According to DFT-PBEsol, TaTiMo$_2$P$_4$ in Pmm2 has an energy of formation of -1.0 eV per atom. At the DFT (LDA) level, Ru$_2$Al$_3$ in I4/mmm shows an energy of formation of -0.7 eV per atom. At the DFT (r2SCAN) level, ordered In$_{0.5}$Ga$_{0.5}$Al$_2$PBi$_2$ in Cm shows an energy of formation of -0.2 eV per atom. According to r2SCAN+rVV10, TiWPtCu in Pmmm has an energy of formation of -0.2 eV per atom. At the DFT (r2SCAN) level, Sc$_3$ZnN in Pm-3m shows an energy of formation of -1.1 eV per atom. At the PBEsol+D3 level, ordered Sr$_{0.5}$Ca$_{0.5}$Te in P4/mmm shows an energy of formation of -1.8 eV per atom. At the MACE-MPA-0 (machine-learned potential) level, Sr$_2$PbSnO$_6$ in P2$_1$/c shows an energy of formation of -2.1 eV per atom. At the r2SCAN+rVV10 level, BaGe$_2$Br$_6$ in C2/m shows an energy of formation of -1.3 eV per atom. According to MACE-MPA-0 (machine-learned potential), Hf$_2$CSn in R-3m has an energy of formation of -0.8 eV per atom. At the MACE-MPA-0 (machine-learned potential) level, Mg$_2$WCu$_3$ in P4/mmm shows an energy of formation of 0.1 eV per atom. At the DFT-PBEsol level, K$_2$ScSbTeS$_3$ in Pm shows an energy of formation of -1.1 eV per atom. According to MACE-MPA-0+D3(BJ) (machine-learned potential), MgAsSe3 in R-3 has an energy of formation of -0.5 eV per atom. At the LAK level, Lu$_2$RuAgC in P4/mmm shows an energy of formation of -0.4 eV per atom. At the r2SCAN+D3(BJ) level, Hf$_2$PdAl$_3$ in R-3m shows an energy of formation of -0.7 eV per atom. According to DFT (r2SCAN), PtSi$_2$ in Fm-3m has an energy of formation of -0.4 eV per atom. At the TM level, La$_4$Ni$_2$Zn$_2$BC in I4/mmm shows an energy of formation of -0.2 eV per atom.